Calculated properties

1. BiLa3O6 (No. 148): the RPA on a reaction (on r2SCAN's orbitals, with some energies from r2SCAN) (remark: from its rivals) V_avg (RPA, vs. Li, lower cutoff 1.5 V) 1.91 V
2. grattarolaite (Fe3O3(PO4)) (R3m): the RPA on a reaction (on r2SCAN's orbitals, with some energies from r2SCAN+U) (remark: from its rivals and with the correction of another form of a product) V_avg (RPA, vs. Li, lower cutoff 1.5 V) 2.22 V